Within DFT-r2SCAN, SrAuGe (#187) is found to have an Au 5d orbital occupancy per atom of 9.7, a mean energy of the filled gold 5d states measured from the Fermi level of -4.85 eV, a Ge 4s orbital occupancy per atom of 1.7, a mean energy of the filled germanium 4s states measured from the Fermi level of -8.28 eV, a Ge 4p orbital occupancy per atom of 3.6 and a mean energy of the filled germanium 4p states measured from the Fermi level of -2.19 eV.
Within r2SCAN+U, YBi$_{3}$Cr$_{4}$O$_{12}$ (#6) is found to have a Cr 3d orbital occupancy per atom of 4.1, a centre of gravity of the occupied Cr 3d states with respect to the top of the valence band of -2.54 eV, an O 2p orbital occupancy per atom of 5.0 and a centre of gravity of the occupied O 2p states with respect to the top of the valence band of -3.53 eV.